{"compound": "isolated Sb adatom at a close-packed step edge of Ag(100)", "method": "transition-state theory on r2SCAN+rVV10", "remark": "this method missed its lab check on barriers", "k_terrace per path for hopping (T = 25 °C) [s⁻¹]": 0.12, "k_terrace per path for hopping (T = 100 °C) [s⁻¹]": 57, "k_terrace per path for hopping (T = 250 °C) [s⁻¹]": 62000, "k_terrace per path for hopping (T = 400 °C) [s⁻¹]": 3e+06}
{"compound": "isolated Fe adatom at a close-packed step edge of Ta(110)", "method": "transition-state theory on PBEsol", "remark": "the same calculation in r2SCAN+rVV10 missed its lab check on barriers", "k_terrace per path for hopping (T = 25 °C) [s⁻¹]": 4300, "k_terrace per path for hopping (T = 100 °C) [s⁻¹]": 250000, "k_terrace per path for hopping (T = 250 °C) [s⁻¹]": 2.6e+07, "k_terrace per path for hopping (T = 400 °C) [s⁻¹]": 3.3e+08}